Calculations on Hg5Mn2 (P4/mbm) with DFT (LDA) yield a total magnetic moment per atom of 1.1 Bohr magnetons per atom.
Calculations on a (0001)-oriented surface of Co9NbTa2 (R-3m) (slab thickness = 12.3 Å) with DFT-HSE06 yield a total magnetic moment per atom of 0.7 Bohr magnetons per atom.
With DFT-r2SCAN, we obtain for Ni3Fe2Mn (C2/m) a total magnetic moment per atom of 1.9 Bohr magnetons per atom.
With DFT-r2SCAN, we obtain for a (10-10)-oriented surface of CuNi2Co2 (P-3m1) (slab thickness = 6.4 Å) a total magnetic moment per atom of 1.0 Bohr magnetons per atom.
With DFT-r2SCAN, we obtain for a (0 1 0)-oriented surface of Ni4Pt3 (Immm) (slab thickness = 3.6 Å) a total magnetic moment per atom of 0.7 Bohr magnetons per atom.
With DFT-PBEsol, we obtain for the (11-20) surface of CoPd2Ni (R3m) (5.3 Å film) a total magnetic moment per atom of 0.8 Bohr magnetons per atom.
With WC, we obtain for Ni2Co (P-3m1) a total magnetic moment per atom of 1.0 Bohr magnetons per atom.
Calculations on a (1 1 0)-oriented surface of FeRu2Nb (P4/mmm) (slab thickness = 6.6 Å) with DFT-HSE06 yield a total magnetic moment per atom of 1.1 Bohr magnetons per atom.
Calculations on GaRu8V4Si3 (Pmmm) with DFT-PBEsol yield a total magnetic moment per atom of 0.1 Bohr magnetons per atom.
Calculations on a freestanding sheet of RhMnCl6 (C2) (2 monolayers) with DFT (LDA) yield a total magnetic moment per atom of 0.5 Bohr magnetons per atom.
With DFT-PBEsol, we obtain for the (110) surface of Mn2CoZn (F-43m) (4.0 Å film) a total magnetic moment per atom of 2.2 Bohr magnetons per atom.
Calculations on a (1 0 0)-oriented surface of Cr2ScYO8 (I-4m2) (slab thickness = 10.4 Å) with DFT-PBEsol yield a total magnetic moment per atom of 0.2 Bohr magnetons per atom.
Calculations on LiDySe2 (R-3m) with PBEsol+SOC yield a total magnetic moment per atom of 1.2 Bohr magnetons per atom.
Calculations on a (100) film of MnAl3 (about 9 Å thick, with In for the outermost Al) with DFT (LDA) (remark: doubtful) yield a total magnetic moment per atom of 0.1 Bohr magnetons per atom.
With DFT-PBEsol, we obtain for a (0001) slab of Bi2Ti6N (slab thickness of about 14 Å, indexed in the ordered cell, Bi atoms nearest the surface replaced with Sb) a total magnetic moment per atom of 0.1 Bohr magnetons per atom.
With DFT-r2SCAN, we obtain for a (0 0 1)-oriented surface of FeCa4O5 (I4/m) (slab thickness = 9.4 Å) a total magnetic moment per atom of 0.4 Bohr magnetons per atom.
Calculations on a sheet of WV3Se8 (Cm) (2 layers) with HSEsol yield a total magnetic moment per atom of 0.2 Bohr magnetons per atom.
Calculations on MnV2Co4Ga (I4mm) with DFT-r2SCAN yield a total magnetic moment per atom of 1.0 Bohr magnetons per atom.
Calculations on the (100) surface of Mn2Ga5 (P4/mbm) (13.0 Å film) with r2SCAN+rVV10 yield a total magnetic moment per atom of 0.8 Bohr magnetons per atom.
Calculations on Mo12Co3Ir (Fm-3) with DFT-PBEsol yield a total magnetic moment per atom of 0.3 Bohr magnetons per atom.
Calculations on a (11-20)-oriented surface of Cu5Ni (P-3m1) (slab thickness = 3.8 Å) with DFT-HSE06 yield a total magnetic moment per atom of 0.1 Bohr magnetons per atom.
With HSE12s, we obtain for a (1 0 0)-oriented surface of Fe5O8 (C2/m) (slab thickness = 14.3 Å) (remark: doubtful: the run may have ended in a false, metastable or unconverged electronic or spin state) a total magnetic moment per atom of 1.3 Bohr magnetons per atom.
With DFT-r2SCAN, we obtain for a (11-20)-oriented surface of RuPbTeO6 (P312) (slab thickness = 7.9 Å) a total magnetic moment per atom of 0.1 Bohr magnetons per atom.
With DFT (LDA), we obtain for a freestanding sheet of VTeI (P21/m) (1 ML) a total magnetic moment per atom of 0.7 Bohr magnetons per atom.